{"formula": "Si(001)-(2×1):H at −3.0% in-plane strain", "case": "neutral N atom on Si's site, 2.22 nm² cell", "xc": "HSE06-D3(BJ)//r2SCAN+rVV10", "remark": "r2SCAN+rVV10 missed its lab check; includes a rearrangement of the surface; the dopant has lost some of that site's bonds", "ΔE_seg, 9th-to-2nd-layer, negative = favorable [eV]": -0.75}